Simulation summary

| Compound | Space group | System | Functional | Result | measured |
|---|---|---|---|---|---|
| La4MgMo2O12 | C2/m | - | r2SCAN+U | crystallographic density D_x 5.76 g/cm^3; E_compound − E_competing phases 108 meV/atom | - |
| BaMg2S3 | Cmcm | - | r2SCAN+rVV10 | crystallographic density D_x 3.43 g/cm^3; E_compound − E_competing phases 72 meV/atom; crystal binding energy relative to isolated atoms 4.39 eV per atom | - |
| Nb3As | Pm-3n | - | DFT (r2SCAN) | crystallographic density D_x 8.72 g/cm^3; E_compound − E_competing phases 79 meV/atom; crystal binding energy relative to isolated atoms 5.95 eV per atom; DOS at the Fermi level 0.36 per eV per atom | - |
| Li2SrHfF8 | I-4 | spin-restricted | r2SCAN+U | crystallographic density D_x 4.94 g/cm^3 | - |
| ZnAl2GeN4 | Pmn2_1 | - | r2SCAN+rVV10 | crystallographic density D_x 4.76 g/cm^3; E_compound − E_competing phases -3 meV/atom; crystal binding energy relative to isolated atoms 5.09 eV per atom | - |
| dhcp praseodymium | P6_3/mmc | - | DFT (r2SCAN) | crystallographic density D_x 6.40 g/cm^3; E_compound − E_competing phases 0 meV/atom; DOS at the Fermi level 1.26 per eV per atom | density 6.773 g/cm³ (dhcp, 297 K) |
| Fe3Ni4H | I4mm | - | DFT (r2SCAN) | crystallographic density D_x 8.39 g/cm^3; E_compound − E_competing phases 31 meV/atom; crystal binding energy relative to isolated atoms 4.43 eV per atom; DOS at the Fermi level 0.52 per eV per atom | - |
| K2Ta3Cl9 | P-1 | spin-restricted | DFT (r2SCAN) | crystallographic density D_x 4.29 g/cm^3; crystal binding energy relative to isolated atoms 4.41 eV per atom | - |
| Ba6Mg11F34 | P-1 | - | DFT (r2SCAN) | crystallographic density D_x 4.30 g/cm^3; E_compound − E_competing phases 2 meV/atom; crystal binding energy relative to isolated atoms 5.16 eV per atom | - |
| Pt5ZnGa2 | Cmmm | - | DFT (r2SCAN) | crystallographic density D_x 16.67 g/cm^3; E_compound − E_competing phases 2 meV/atom; crystal binding energy relative to isolated atoms 5.01 eV per atom; DOS at the Fermi level 0.14 per eV per atom | - |
| Pr3BiTe2 | Cmmm | - | r2SCAN+rVV10 | crystallographic density D_x 7.39 g/cm^3; E_compound − E_competing phases 0 meV/atom; DOS at the Fermi level 0.45 per eV per atom | - |
| Mg3InN | Pm-3m | - | DFT (r2SCAN) | crystallographic density D_x 4.04 g/cm^3; E_compound − E_competing phases 99 meV/atom; crystal binding energy relative to isolated atoms 2.89 eV per atom; DOS at the Fermi level 0.26 per eV per atom | - |
| CdBe4Te5 | I-4 | - | r2SCAN+rVV10 | crystallographic density D_x 5.34 g/cm^3; E_compound − E_competing phases 23 meV/atom; crystal binding energy relative to isolated atoms 3.39 eV per atom | - |
| CeZr7O16 | P-4m2 | - | DFT (r2SCAN) | crystallographic density D_x 6.19 g/cm^3; E_compound − E_competing phases 40 meV/atom; crystal binding energy relative to isolated atoms 7.42 eV per atom | - |
| Pr4SiSe3 | I4/mmm | - | r2SCAN+rVV10 | crystallographic density D_x 6.27 g/cm^3; E_compound − E_competing phases -5 meV/atom; DOS at the Fermi level 0.35 per eV per atom | - |
| NaSrHg | I4/mmm | - | r2SCAN+rVV10 | crystallographic density D_x 5.33 g/cm^3; E_compound − E_competing phases 43 meV/atom; crystal binding energy relative to isolated atoms 1.62 eV per atom; DOS at the Fermi level 0.44 per eV per atom | - |